RPBE-D3//r²SCAN+rVV10 run on AlMe2Cl adsorbed on α-cristobalite SiO2(101) with 2.4 OSiMe3 and 2.4 OH per nm², coverage 0.61 per nm², intact (remark: not checked against measurements; distant slab atoms move, so it may depend on the cell's size; one of several forms of this termination; counts from the monomer, though the vapour can be largely dimers) finished: binding energy to the surface (negative if bound) = -0.86 eV
rev-vdW-DF2 run on MoOCl4 adsorbed on Mo(110) precovered with 10.7 H per nm², 1.12 nm² cell (remark: this method missed its lab check on clean surfaces; an adsorbed state may be short-lived; it may split as it lands) finished: ΔE_ads (negative for stable adsorption) = -4.47 eV, E_ads − E_ads(clean surface), positive if weaker = 1.61 eV
RPBE-D3//r²SCAN+rVV10 run on W(CO)₆ on the hydroxylated (0001) face of alpha-phase Al₂O₃ bearing 15.3 bridging OH nm⁻², coverage 0.73 per nm², intact (remark: not checked against measurements) finished: binding energy to the surface (negative if bound) = -0.51 eV
r²SCAN+rVV10 run on Si(OEt)4 adsorbed on Si(100)-(2×1), with one OH and one H on each dimer, and every OH on the same side of the row, coverage 0.85 per nm², intact (remark: not checked against measurements) finished: binding energy to the surface (negative if bound) = -0.97 eV
optB88-vdW//rev-vdW-DF2 run on SiCl₃N(C(CH₃)(NCH₃))(CH₃) on Si-terminated NiSi₂(111) (remark: the same calculation in rev-vdW-DF2 missed its lab check; a lower, chelated state may have been missed) finished: ΔE_ads (negative for stable adsorption) = -0.74 eV, formation energy w.r.t. CH₄(g), NH₃(g), SiH₄(g), HCl(g) and H₂(g) = 0.56 eV
ωB97M-V//r²SCAN+rVV10 run on BuSH adsorbed on fluorinated monoclinic HfO2(-111), with 18.3 F per nm², coverage 0.76 per nm², intact (remark: not checked against measurements; the surface is metastable, as it has a lower form; a bond of the surface opens) finished: binding energy to the surface (negative if bound) = -1.03 eV
rev-vdW-DF2//r²SCAN+rVV10 run on SiMe2Cl2 adsorbed on β-Si3N4(0001) with 6.0 NH2 and 6.0 NH per nm², coverage 0.67 per nm², intact (remark: not checked against measurements) finished: binding energy to the surface (negative if bound) = -0.40 eV
r²SCAN+rVV10 run on (2,4-dimethylpentadienyl)(ethylcyclopentadienyl)ruthenium adsorbed on Ru(0001), with a quarter layer of O in hcp hollows (2×2), coverage 0.99 per nm², intact (remark: not checked against measurements) finished: binding energy to the surface (negative if bound) = -1.59 eV
HSE06-D3//r²SCAN+rVV10 run on AlMe3 adsorbed on GaN(0001), with three Cl for every four top Ga atoms, coverage 0.95 per nm², intact (remark: not checked against measurements; the slab has an unscreened polarization field; counts from the monomer, though the vapour can be largely dimers; at best metastable, as a reacted form is lower in r2SCAN+rVV10; a bond of the surface opens) finished: binding energy to the surface (negative if bound) = -1.10 eV
ωB97M-V//r²SCAN+rVV10 run on AlMe3 adsorbed on Ge(111), with one H on each top Ge atom, coverage 0.80 per nm², intact (remark: not checked against measurements; counts from the monomer, though the vapour can be largely dimers) finished: binding energy to the surface (negative if bound) = -0.46 eV
r²SCAN+rVV10//rev-vdW-DF2 run on Al(CH₃)Cl₂ surface species on an Al₃Ta(110) slab with aluminum termination (remark: the same calculation in rev-vdW-DF2 missed its lab check) finished: ΔE_ads (negative for stable adsorption) = -2.15 eV, formation energy (reference phases: Al(s), CH₄(g), HCl(g), H₂(g)) = -3.69 eV
rev-vdW-DF2//r²SCAN+rVV10 run on OH adsorbed on Si0.5Ge0.5(100), with OH on each dimer's Si and H on its Ge, on alternate sides of the row, coverage 0.82 per nm², intact (remark: not checked against measurements; one random arrangement of the alloy; a bond of the surface opens) finished: binding energy to the surface (negative if bound) = -3.20 eV